Computed values

formula & symmetry & case & functional & remark & result \\
\hline
Ba5SnS6 & C2/m & - & DFT (LDA) & - & computed E$_g$ (direct) 2.208 eV \\
La2Cu2O5 & Pbam & Fe substituting for Cu, 1 in 8 & DFT-PBEsol & doubtful & substitutional energy -1.16 eV \\
ordered GaP$_{0.4}$As$_{0.4}$Sb$_{0.2}$ & C2 & In atom occupying a Ga lattice site (next to 2 As and 2 P), substituted fraction x = 1/15 & TPSS & doubtful: it includes the strain energy of another functional's geometry & substitutional energy 0.38 eV \\
Ag$_2$Sn & I4/mmm & - & DFT (LDA) & - & density of states within about 0.2 eV of the Fermi energy 0.326 states/eV per atom \\